DFT results

With r²SCAN+U, we obtain for Na3Ca2WO6 [C2/m] an electron effective mass along the a axis of 2.6 mₑ, an effective electron mass in the b direction of 6.5 mₑ and an electron effective mass perpendicular to the ab plane of 8.4 mₑ.